| formula | system | method | remark | total electron-impact ionization cross section at 70 eV [Å²] | total electron-impact ionization cross section at 100 eV [Å²] | total electron-impact ionization cross section at 200 eV [Å²] | total electron-impact ionization cross section at 500 eV [Å²] | total electron-impact ionization cross section at 1000 eV [Å²] |
|---|---|---|---|---|---|---|---|---|
| gaseous WO2(OMe) | name: methoxodioxotungsten | binary-encounter-Bethe (BEB) theory on G0W0 levels//ωB97X-D3(BJ) | not checked against measurements | 12.2 | 12.3 | 10.3 | 6.36 | 3.93 |
| gaseous GaH2I | name: dihydridoiodogallium | binary-encounter-Bethe (BEB) theory on G0W0 levels//ωB97X-D3(BJ) | not checked against measurements | 9.48 | 8.82 | 6.72 | 3.97 | 2.46 |
| gaseous 4-CF3C6H4NH2 | name: 4-(trifluoromethyl)aniline | binary-encounter-Bethe (BEB) theory on G0W0 levels//ωB97X-D3(BJ) | not checked against measurements | 20.1 | 20.2 | 16.9 | 10.4 | 6.43 |
| gaseous GaMe3(NMe3) | name: trimethyl(trimethylamine)gallium | binary-encounter-Bethe (BEB) theory on G0W0 levels//ωB97X-D3(BJ) | not checked against measurements | 24.7 | 24.0 | 19.2 | 11.5 | 7.06 |